Computed values

According to LDA, SrPtIn2 (space group P21/m) has a mean density of states in a window of roughly ±0.4 eV centred on EF of 0.422 states/eV per atom.
According to r²SCAN, neutral V_Zn in orthorhombic AlZnY2 (space group Amm2, orthorhombic) (24-atom cell) (remark: doubtful: the result may have an error that comes from the set-up or the analysis) has a mean outward NN displacement Δr around the defect of 0.059 Å.
At the r²SCAN+SOC level, a (11-20)-oriented rhombohedral AlB3As4 surface (space group R3m, rhombohedral) (8.7 Å film) (remark: doubtful: it includes the strain energy of another functional's geometry) shows a surface formation energy of 0.89 J/m2.
At the OFR2 level, a neutral Hf vacancy (next to 3 C and 1 N) in Hf2CN (space group R3m) (28-atom cell) shows a mean density of states in a window of roughly ±0.4 eV centred on EF of 0.234 states/eV per atom.